Computed values

Task: estimate the LAK on r2SCAN geometries result for a Zn atom (with a share of the trapped electrons; neighbours O at 1.98, 2.04 and 2.18 Å; nearest metal Ga at 2.61 Å; 1.67 Å from the defect) at an O vacancy (charge 0; the missing O was bonded to 1 Ga and 3 Zn; nearest metals Ga at 1.6 Å, Zn at 1.7 Å, Zn at 1.8 Å, Zn at 2.7 Å and Zn at 3.0 Å) in amorphous mixed oxide of indium, gallium and zinc in the atomic proportions 1:3:6 (remark: such values missed their lab check; a learned potential made the glass).
Answer: quadrupole coupling C_Q of ⁶⁷Zn 18.1 MHz and field-gradient asymmetry η 0.67

Task: estimate the r2SCAN with semicore states result for a Zn atom (bonded to 5 O at 1.94 to 2.43 Å) in a-GaZnO (Ga:Zn = 1:2) (no defects, quench #6) (remark: such values missed their lab check; a learned potential made the glass).
Answer: quadrupole coupling C_Q of ⁶⁷Zn 16.2 MHz

Q: What does HSE06 hybrid DFT give for a pair made of nitrogen substituting for oxygen and strontium substituting for lanthanum (NO–SrLa) in A-lanthana (charge +3, spin 1/2, on the O site with 4 La at a mean 2.39 Å, about C1 symmetry, nucleus: N with 2 O at 1.35 Å, 1 Sr at 2.66 Å and 3 La at 2.68 to 3.29 Å, part of the defect and with the most spin)?
A: The net p spin on the atom (in its PAW sphere) is 0.413 electrons.

Q: What does r2SCAN+rVV10 give for the band of the rock of CH3 bonded to C (mixed with the C-C stretch of CH3 bonded to C; the lower in wavenumber of 2 such; one mode per cell) at the reacting site before the step O-H* + O-SiH2(NEt2)* → (O)2SiH2* + HNEt2 (earlier: SiH2(NEt2)2 binds at O-H and loses NEt2 as HNEt2) on a-InGaZnO4 (6.9 OH/nm²) (cell covering 1.2 square nanometres) (remark: not checked against measurements; one small patch, and a learned potential made the glass)?
A: The infrared intensity (per cell, field normal to the surface) is 0.3 km/mol.

Q: What does a mean-field microkinetic model on rev-vdW-DF2 (worse than guessing on published processes) give for thermal ALD of ScSi on Sc/Si-terminated ScSi(010) (axes c < a < b) from Sc(acac)3, then SiH2Cl2 (doses: 10 Pa for 2 s then 100 Pa for 10 s, with 5 s purges, acac: acetylacetonate) (remark: this model missed its lab check; the model has no silicide that is richer in Si; the precursor already loosens a ligand as it lands; the model has no sink for the precursor's carbon, so any that stays limits growth; no growth of ScSi, with solid C favoured; that may be false, as this functional puts deposition too far uphill)?
A: The net Sc growth per cycle (300 °C) is 0.00 atoms/nm².

Q: What does ωB97M-V//ωB97X-D3(BJ) give for the gas-phase dissociative ionization e⁻ + MoF5(SMe) → MoF5 + SMe⁺ (rearranged) + 2 e⁻ (remark: not checked against measurements; far from the other functionals)?
A: The thermochemical threshold energy at 0 K is 8.94 eV.

Q: What does r2SCAN+rVV10 give for the etch step (*O)SiF3 + H2O(g) → *OH + SiF3(OH)(g) (H2O breaking the last Si-O back bond; once the site has reacted with 2 HF) on amorphous SiO2 slab carrying 4.1 F atoms per nm² of surface (Si site with initial Si-F bond lengths of 1.56, 1.57 and 1.57 Å and Si-O of 1.60 Å, cleavage of the 1.60 Å bond, 1.45 nm² surface cell) (remark: one patch of a glass that a learned potential made; one site of one small amorphous model; the surface is metastable, as it has a lower form)?
A: The change in the cell's outward dipole (at the transition state, from the surface before the step) is 0.31 e Å and the change in the cell's outward dipole (after the step, with any gaseous product gone, from the surface before the step) is 0.16 e Å.

Task: estimate the rev-vdW-DF2 result for a single Ni atom adsorbed on 4H-SiC(0001) whose top-layer Si atoms each carry one H (remark: the same calculation in r2SCAN+rVV10 missed its lab check on barriers).
Answer: hopping diffusion barrier in the easiest direction 0.406 eV

Q: What does r2SCAN ΔSCF on r2SCAN+rVV10 geometries give for a surface Hf atom (bonded to 6 O, and to O of the adsorbate; 1.6 Å below the adsorbate-free surface's top heavy atom) beside reacted CoCp(CO)2 (turned into C7H7CoNO2 (with NH2 from the slab, on Hf)) on aminated monoclinic HfO2(001), with 3.8 bridging NH2 and 3.8 bridging OH per nm² (coverage 0.95 per nm²) (remark: its lab check passed, but had no case like this; the surface is metastable, as it has a lower form; other products may be lower; less sure, as electrons probably drifted into a level that the hole pulls down; less sure for a transition metal in a compound)?
A: The core-level Hf 4f7/2 binding-energy shift (relative to the substrate's own line) is 0.02 eV and the final-state (screening) part of the Hf 4f7/2 shift (relative to the substrate's own line) is 0.05 eV.

Task: estimate the r2SCAN+rVV10 result for the removal of one surface atom as WF5(g) on W(110), with half a layer of O in threefold hollows (2×1), after adsorbing 21.2 F per nm² (1.13 nm² cell) (remark: not checked against measurements; a rebuilt layer, which a real surface needn't reach; an upper bound).
Answer: removal energy (at the easiest site found, with any ligands taken from the surface) 2.47 eV

Q: What does PBEsol ΔSCF on r2SCAN+rVV10 geometries give for a C atom (bonded to H, 2 C and Ru, and to Ni of the surface) of intact adsorbed Ru(EtCp)2 on clean (010) face of orthorhombic NiSi (Pnma, shortest axis b) (adsorbed at an areal density of 0.44/nm²) (remark: its lab check passed, but had no case like this; the thin slab distorts; the surface is metastable, as it has a lower form; partly dissociated, with a bond stretched by over 18%)?
A: The core-level C 1s binding energy (from the Fermi level, calibrated to one measured line) is 284.73 eV.

Q: What does PBE0-D3(BJ) on r2SCAN+rVV10 geometries give for the reaction Sr-O + H2 → Sr-H + H-O of one molecule with one Sr-O bond in vitreous SrTiO3 (averaged over 3 representative bonds) (remark: barely checked against measurements; a learned potential made the glass; probably about 0.2 eV too low, to judge by coupled cluster on molecules; the search is unsure in glasses with a metal; reducing the cations instead may be far more favourable; many such bonds gave no path; at some sites the attacked bond doesn't fully break)?
A: The transition-state energy (relative to the free gas and the empty glass) is 1.53 eV.

Task: estimate the r2SCAN+rVV10 result for the reaction PH2* → PH* + H* (decomposition of an adsorbed fragment; the group's H moves to a surface Al atom that is two bonds from its site, and its P atom bonds to a surface As atom that is three or more bonds from its site) at two bonded surface atoms (Al-PH2 and As-H) on otherwise adsorbate-free AlAs(110) (calculated in a cell of 1.36 square nanometers).
Answer: change in the cell's outward dipole (with the products adsorbed, from the surface before the step) 0.06 e Å

Task: estimate the r2SCAN meta-GGA result for tetragonal (P42/nmc) HfO2 with Ba on 3.12% of the cation sites and Ta on 6.25% of the cation sites (stress-free, one quasi-random Hf29Ta2BaO64 cell) (remark: not checked against measurements; the tetragonal cell is distorted, and is tetragonal only on average).
Answer: shortest edge of the pseudocubic cell 5.103 Å, middle edge of the pseudocubic cell 5.106 Å and longest edge of the pseudocubic cell 5.182 Å

Q: What does LAK on r2SCAN geometries give for an O atom (bonded to 3 Ga; 3.84 Å from the defect) at an O vacancy holding two H (charge +2; as one H on metal and a hydroxyl; the missing O was bonded to 3 Ga; nearest metals Ga at 1.9 Å, Ga at 2.0 Å, Ga at 2.1 Å, Zn at 3.0 Å and Ga at 3.1 Å) in a-GaZnO (Ga:Zn = 5:1) (remark: such values missed their lab check; a learned potential made the glass)?
A: The quadrupole coupling C_Q of ¹⁷O is 3.20 MHz.

Q: What does HSE06 hybrid DFT give for Ti on Al's site in wurtzite AlN (space group P63mc) (net spin 0 μB at charge +1 and 1 μB at charge 0)?
A: The mass-weighted displacement ΔQ between the charge states (+1/0) is 1.02 amu^½ Å and the largest displacement of an atom between the charge states (+1/0) is 0.10 Å.

Q: What does r2SCAN on HSE06 geometries give for tellurium substituting for oxygen (TeO) in bixbyite indium(III) oxide (charge +1, spin 1/2, about C1 symmetry, nucleus: In with 6 O at 2.16 to 2.21 Å, 5.2 Å from the atom with the most spin) (remark: this charge is never the stable one)?
A: The quadrupole coupling eQVzz/h of ¹¹⁵In is 140 MHz and the net spin on the atom (in its Voronoi cell) is 0.003 electrons.

Task: estimate the RPBE result for Ag/Cu(110) (single adatom, 1.5% biaxial tensile strain) (remark: the same calculation in r2SCAN+rVV10 missed its lab check on metal adatoms).
Answer: adsorption energy from the free atom (negative if bound) -2.111 eV

Task: estimate the PBEsol ΔSCF on r2SCAN+rVV10 geometries result for a Cl atom (bonded to Mo, and to Y of the surface; Cl-Mo 2.67 Å, Cl-surface Y 2.77 Å) of intact adsorbed MoO2Cl2 on Y2O3(111) (bixbyite, clean surface) (adsorbed at an areal density of 0.52/nm²) (remark: its lab check passed, but had no case like this; partly dissociated, with a bond stretched by over 18%; at best metastable, as a reacted form is lower).
Answer: core-level Cl 2p3/2 binding energy (from the vacuum level of the adsorbate-free surface, calibrated to one measured line) 203.44 eV

Task: estimate the RPBE//rev-vdW-DF2 result for SiH2Cl2 on Ru/Si-terminated RuSi(110) (CsCl type) with 7.2 Cl/nm² precoverage (0.97 nm² of surface per periodic cell) (remark: the same calculation in rev-vdW-DF2 missed its lab check on clean surfaces; the layer rearranges into a higher form than its reference, and a lower one may exist; an adsorbed state may be short-lived; it may split as it lands).
Answer: change in adsorption energy from the clean surface (positive if weaker) 1.79 eV

Task: estimate the PBE0-D3(BJ)//ωB97X-D3(BJ) result for the initial complex formed between SnCl2 and H2O2 in the gas phase before protolytic cleavage to Sn(OOH)Cl and HCl (total electron spin 0) (remark: not checked against measurements).
Answer: enthalpy at 298 K relative to the separated reactants -66.8 kJ/mol

Task: estimate the HSE06 hybrid DFT result for fluorine substituting for oxygen (FO) in theta-aluminum oxide (at the O site with 3 Al neighbors (average distance 1.79 Å), spin moment 1 μB in the 0 charge state and 0 μB in the -1 charge state, with the -1 charge state in a metastable structure) (remark: one charge is never the lowest (negative U); such values missed their lab check).
Answer: relaxation energy (charge 0, from the geometry of charge -1) 1.91 eV, Huang Rhys factor (charge 0, from the geometry of charge -1) 43, effective phonon energy (charge 0, along the 0/-1 configuration coordinate) 39 meV, relaxation energy (charge -1, from the geometry of charge 0) 1.52 eV, Huang Rhys factor (charge -1, from the geometry of charge 0) 32 and effective phonon energy (charge -1, along the 0/-1 configuration coordinate) 41 meV

Q: What does B3LYP-D4/C-PCM with no outer waters give for [Cu(H3SiO4)2]- (solvent: water) (linear, singlet, ligand bound by 2 O, protonated at O ×6; ligand, in any protonation state: silicate)?
A: The bond length from Cu to the ligand's O is 1.862 Å.

Task: estimate the r2SCAN+rVV10//rev-vdW-DF2 result for the reaction Ru(Me-amd)2(CO)2* → Ru(Me-amd)2(CO)* + CO* on Ru(0001) precovered with 23.9 B per nm² (1.59 nm² cell, Me-amd: N,N'-dimethylacetamidinate) (remark: the same calculation in rev-vdW-DF2 missed its lab check on clean surfaces' barriers; the barrier may be too high, as the path starts above the reactants' lowest state; the surface itself rearranges; the search may have missed a lower arrangement of the layer; the clean surface was searched harder than the layer; it binds differently on the clean surface).
Answer: energy of the transition state less that on the clean surface, both relative to the gas 5.27 eV

Q: What does r2SCAN meta-GGA give for a freestanding 3.11 nm (110) film of copper dialuminide (space group I4/mcm, no. 140) (29 atomic layers, Al termination on both faces, as-cut d12 = 1.35 Å to the subsurface Al layer, ordered N overlayer on the top face, coverage 4.9 atoms nm⁻²) (remark: this method missed its lab check on elements' work functions)?
A: The work function (mean of the top and bottom faces) is 4.55 eV.

Task: estimate the RPBE result for interphase-boundary diffusion of Zr along coincidence-matched Ir(111)/O-terminated α-quartz SiO2(0001) (lattices matched 13:4 by surface cells, in-plane rotation 13.9°, SiO2 lattice strained to fit by -0.4% and -0.4%) (remark: the same calculation in r2SCAN missed its lab check; an idealized interface).
Answer: migration barrier of the pair of substitutional Zr and a vacancy on Ir sites (along [-101]) 2.94 eV and migration barrier of the pair of substitutional Zr and a vacancy on Ir sites (along [1-21]) 2.94 eV

Q: What does r2SCAN + harmonic transition-state theory give for sulfur interstitial migration in platinum (space group Fm-3m, no. 225) (p(H2S) = p(H2) = 1 bar, assuming a dilute solution and no compound formation) (remark: not checked against measurements; run without spin, though r2SCAN would give the crystal moments; the small cell strains the interstitial, raising its energy; the small cell strains the saddle, raising its energy)?
A: The log10 of the permeability in atoms/(m s) (100 °C) is -28.8, the log10 of the permeability in atoms/(m s) (400 °C) is -7.2 and the log10 of the permeability in atoms/(m s) (800 °C) is 3.0.

Q: What does binary-encounter-Bethe (BEB) theory on Hartree-Fock orbitals with an ωB97M-V threshold give for gaseous S(OiPr)2 (name: diisopropoxosulfur) (remark: not checked against measurements)?
A: The electron-impact ionization rate coefficient (Maxwellian electrons, kT = 2 eV) is 4.9e-16 m³/s, the electron-impact ionization rate coefficient (Maxwellian electrons, kT = 3 eV) is 3.6e-15 m³/s, the electron-impact ionization rate coefficient (Maxwellian electrons, kT = 5 eV) is 2.4e-14 m³/s and the electron-impact ionization rate coefficient (Maxwellian electrons, kT = 10 eV) is 1.3e-13 m³/s.

Q: What does collision-limit rate theory on PW6B95-D3(BJ)//ωB97X-D3(BJ) give for the gas-phase protolysis Ta(NH2)F4 + NH3 → Ta(NH2)2F3 + HF (remark: the same calculation in ωB97M-V missed its lab check on rates; no saddle was found, and the real rate may be far lower)?
A: The log10 of an upper bound on the rate constant in cm³ molecule⁻¹ s⁻¹ (100 °C, high-pressure limit) is -20.1, the log10 of an upper bound on the rate constant in cm³ molecule⁻¹ s⁻¹ (200 °C, high-pressure limit) is -17.8, the log10 of an upper bound on the rate constant in cm³ molecule⁻¹ s⁻¹ (300 °C, high-pressure limit) is -16.3 and the log10 of an upper bound on the rate constant in cm³ molecule⁻¹ s⁻¹ (400 °C, high-pressure limit) is -15.1.

Q: What does DFT (PBEsol) give for the band of the less bonded N-H stretch of hydrogen-bonded NH2 bonded to Hf and Si (one mode per cell) at the reacting site before the step N-HfCl3* + NH3 → N-HfCl2(NH2)* + HCl (earlier: HfCl4 binds at N-H and loses Cl as HCl) on (0001) surface of β-Si3N4 bearing 6.0 NH2 and 6.0 NH per square nanometer (cell covering 1.5 square nanometres)?
A: The mean length of the stretching bonds is 1.029 Å.

Task: estimate the HISS result for H interstitial close to the Si(111)/SiO2 interface (site in a-SiO2 at 0.8 Å from interface no. 2, bound to 1 O in the +1 state and to 1 Si in the -1 state) (remark: one site in one model; shallow levels aren't counted; its rebonding leaves an atom further out short of a bond).
Answer: stable charge with the Fermi level at the VBM of Si 1 e and stable charge with the Fermi level at the CBM of Si -1 e

Task: estimate the LC-ωPBE-D3(BJ)/SMD//B3LYP-D4 result for the aqueous cleavage of the Si-H bond of Si(SiH3)3-H (a cluster model of silicon) by HF (1 further explicit water, etchant at 1 mol/L, direct path with no adduct) (remark: this method missed its lab check).
Answer: Gibbs energy of the reactant complex relative to the separated reactants (25 °C) 23.1 kJ/mol, Gibbs energy of the transition state relative to the separated reactants (Si-F forms, Si-H breaks and 2 H transfers, 25 °C) 162.8 kJ/mol and Gibbs energy of the product complex relative to the separated reactants (25 °C) -18.4 kJ/mol